Calculated properties

Formula & Case & Functional & Remark & Activation barrier (from the adsorbed state) [eV] & Transition-state energy (relative to the separated reactants) [eV] \\
\hline
OH-terminated amorphous SiO$_{2}$ (4.1 OH nm⁻²) & reaction aniline → NHPh* + H* (by N-H scission, opening one of the surface's Si-O bonds), 1.45 nm² of surface per supercell & r2SCAN+rVV10 & this method missed its lab check on barriers; one patch of a glass that a learned potential made; the slab has a lower form & 1.82 & 0.69 \\